With DFT (r2SCAN), we obtain for C on O's site next to interstitial H in alpha-Al2O3 in R-3c (net spin 0 μB at charge +3 and 1 μB at charge +2, in a metastable form at charge +2) (remark: it has rearranged away from the named sites; one charge is never the lowest (negative U); one vibration describes it poorly; such values missed their lab check) an electron–phonon coupling strength (Huang–Rhys factor) in charge state +3, from the geometry of charge state +2 of 30, an energy of the effective phonon mode at charge +3, 1D configuration coordinate for the +3/+2 transition of 83 meV, an electron–phonon coupling strength (Huang–Rhys factor) in charge state +2, from the geometry of charge state +3 of 69, an energy of the effective phonon mode at charge +2, 1D configuration coordinate for the +3/+2 transition of 57 meV and an emission FWHM at 0 K for electron capture in charge state +3 of 0.67 eV. With hybrid DFT (HSE06), we obtain for B on Si's site next to Ge on Si's site in alpha-quartz SiO2 in P3221 (net spin 1 μB at charge -2 and 0 μB at charge -3, in a metastable form at charge -3) (remark: one charge is never the lowest (negative U); the pair isn't bound at some charges; an unsure charge correction; one vibration describes it poorly; such values missed their lab check) an electron–phonon coupling strength (Huang–Rhys factor) in charge state -2, from the geometry of charge state -3 of 43, an energy of the effective phonon mode at charge -2, 1D configuration coordinate for the -2/-3 transition of 39 meV, an electron–phonon coupling strength (Huang–Rhys factor) in charge state -3, from the geometry of charge state -2 of 35, an energy of the effective phonon mode at charge -3, 1D configuration coordinate for the -2/-3 transition of 63 meV and an emission FWHM at 0 K for hole capture in charge state -3 of 0.58 eV. With HISS, we obtain for a Mg_{Ga}-V_{Ga} pair in beta-gallium oxide (on Ga bonded to 4 O at 1.84 Å on average and Ga bonded to 4 O at 1.84 Å on average, magnetization 1 μB per cell at charge +1 and 2 μB per cell at charge 0, not the lowest-energy form at charge 0) (remark: the same atoms are lower as another defect; one charge is never the lowest (negative U); the pair isn't bound at some charges; one vibration describes it poorly; such values missed their lab check) an electron–phonon coupling strength (Huang–Rhys factor) in charge state +1, from the geometry of charge state 0 of 27, an energy of the effective phonon mode at charge +1, 1D configuration coordinate for the +1/0 transition of 100 meV and an energy of the effective phonon mode at charge 0, 1D configuration coordinate for the +1/0 transition of 30 meV. With DFT (r2SCAN), we obtain for an O_{N}-H_{i} pair in aluminum nitride (total magnetization (μB): 0 for q = +2, 1 for q = +1, metastable minimum for q = +2) (remark: one charge is never the lowest (negative U); the pair isn't bound at some charges; one vibration describes it poorly; such values missed their lab check) an electron–phonon coupling strength (Huang–Rhys factor) in charge state +2, from the geometry of charge state +1 of 19, an energy of the effective phonon mode at charge +2, 1D configuration coordinate for the +2/+1 transition of 182 meV and an energy of the effective phonon mode at charge +1, 1D configuration coordinate for the +2/+1 transition of 68 meV. Calculations on a C_{O}-H_{i} pair in HZO in Pc, monoclinic (at an O site coordinated by 1 Hf and 2 Zr (mean distance 2.11 Å), magnetic moment 0 μB in charge state +1 and 1 μB in charge state 0) with hybrid DFT (HSE06) (remark: a lower electronic state was found; one charge is never the lowest (negative U); one vibration describes it poorly; from an extrapolated curve; such values missed their lab check) yield an electron–phonon coupling strength (Huang–Rhys factor) in charge state 0, from the geometry of charge state +1 of 82. Calculations on the F_{As} defect in gallium arsenide (spin magnetic moments of 1 and 0 μB in charge states +1 and 0, respectively) with HISS (remark: one charge is never the lowest (negative U); it has rearranged away from the named sites; one vibration describes it poorly; from an extrapolated curve; such values missed their lab check) yield an electron–phonon coupling strength (Huang–Rhys factor) in charge state +1, from the geometry of charge state 0 of 93. Calculations on Mg on Hf's site next to interstitial H in monoclinic HfO2 in P21/c (net spin 1 μB at charge -2 and 0 μB at charge -3, in a metastable form at charge -2) with HISS (remark: one charge is never the lowest (negative U); the pair isn't bound at some charges; one vibration describes it poorly; such values missed their lab check) yield an electron–phonon coupling strength (Huang–Rhys factor) in charge state -2, from the geometry of charge state -3 of 23, an energy of the effective phonon mode at charge -2, 1D configuration coordinate for the -2/-3 transition of 92 meV, an electron–phonon coupling strength (Huang–Rhys factor) in charge state -3, from the geometry of charge state -2 of 68 and an energy of the effective phonon mode at charge -3, 1D configuration coordinate for the -2/-3 transition of 49 meV. With DD-r2SCAN, we obtain for a Hf_{Si}-Mg_{Si} pair in beta-silicon nitride in P63/m, hexagonal (spin magnetic moments of 0 and 1 μB in charge states 0 and -1, respectively) (remark: one vibration describes it poorly; from an extrapolated curve; such values missed their lab check) an electron–phonon coupling strength (Huang–Rhys factor) in charge state 0, from the geometry of charge state -1 of 18.